{"formula": "amorphous phase of TiSi₂O₆", "case": "one H2O molecule", "xc": "PBE0-D3(BJ) on r2SCAN+rVV10 geometries", "remark": "not checked against measurements; a learned potential made the glass; in some cells one of the path's saddles is unconfirmed, so the barrier may be too low, or a lower path may be missing", "median permeation barrier over 5 cells (highest point on the lowest-barrier path through the glass, relative to the free gas) [eV]": 0.19, "energy barrier for diffusion along the easiest path through the glass (highest point minus lowest-energy site, median of 5 supercells) [eV]": 1.22}